Calculated properties

crystal & space group & system & measured & theory & remark & computed energy band gap [eV] \\
\hline
brookite TiO2 & Pbca & +0.75% uniaxial strain along [100] & unstrained TiO2 (brookite, Pbca): band gap 3.0 eV & HSE06 & - & 3.8 \\
BaBi$_2$HfO$_6$ & R3, rhombohedral & - & - & DD-r²SCANH & - & 4.5 \\
GaSCl & R3m, rhombohedral & - & - & RS-DDH & - & 4.5 \\
Cd$_4$AsSe$_2$I & C2, monoclinic & - & - & HSE06 & - & 1.4 \\
TaCr2AlC2 & P63/mmc & - & - & PBEsol & - & 0.0 \\
C$_2$H$_4$S$_2$ & Pna2$_1$, orthorhombic & +1.5% shear, axes [010] and [100] & - & HSE06+D3 & doubtful: the cell may not be fully relaxed & 3.1 \\
CaP$_2$S$_4$ & I4/m, tetragonal & - & - & r2SCAN & - & 0.0 \\
CuCdHgGaS4 & I-4 & - & - & PBEsol & - & 0.3 \\